| Formula | System | Functional | Remark | Result |
|---|---|---|---|---|
| clean Si(111)-2×2 with adatoms | band of the antisymmetric deformation of GeH3 bonded to Si (2 modes per cell) at the reacting site after the step GeH4(g) → GeH3* + H* (at an adatom and the nearest rest atom (bare Si and bare Si)), 1.5 nm² surface cell | r2SCAN+rVV10 | the product may have lower forms | intensity-weighted ⟨ν̃_harm⟩ 876 cm⁻¹; harmonic frequency of the deuterated isotopologue (D replacing H) 623 cm⁻¹ |
| SiO2 (amorphous, surface OH: 4.1 nm⁻²) | band of the bend of OH bonded to Si (mixed with the Si-O stretch of OH bonded to Si; motion of the slab's own bonds; the 2nd highest in wavenumber of 4 such; one mode per cell) at the reacting site before the step O-H* + SiMe3(NMe2) → O-SiMe2(NMe2)* + CH4, 1.5 nm² surface cell | PBEsol | such values missed their lab check in r2SCAN+rVV10; one small patch, and a learned potential made the glass | vibrational frequency in the harmonic approximation 1057 cm⁻¹ |
| β-Si3N4(0001) with 6.0 NH2 and 6.0 NH per nm² | band of the rock of NH2 bonded to Si (one mode per cell) at the reacting site after the step N-H* + SiMe3Cl → N-SiMe2Cl* + CH4, 1.5 nm² cell | HSE06-D3(BJ) | such values missed their lab check in r2SCAN+rVV10; the product may have lower forms; less sure, as it couples to atoms that were held | vibrational frequency in the harmonic approximation 896 cm⁻¹ |